| Crystal | System | Functional | Remark | Mean Born dynamical charge of hafnium in the a direction [e] | Mean Born effective charge Z*bb of Hf [e] | Mean Hf Born charge Z* parallel to the c axis [e] | Mean Born dynamical charge of oxygen in the a direction [e] | Mean Born effective charge Z*bb of O [e] | Mean O Born charge Z* parallel to the c axis [e] |
|---|---|---|---|---|---|---|---|---|---|
| K-doped perovskite SrHfO3 with 1 V_O (2 K_Sr per 8 f.u.) | lowest arrangement found, stress-free, space group Pm, pseudocubic axes a ≤ b ≤ c | PBEsol on r2SCAN+rVV10 geometries | not checked against measurements | 5.65 | 5.72 | 5.29 | -2.70 | -2.75 | -2.60 |